| formula | theory | high-frequency dielectric constant along the surface normal at the centre of a thin slab |
|---|---|---|
| bare zinc-blende ZnS(110) | r²SCAN on r²SCAN+rVV10 geometries | 5.4 |